Simulation summary

* WMoSi4 (Cmme): PW91 computed band gap 0.00 eV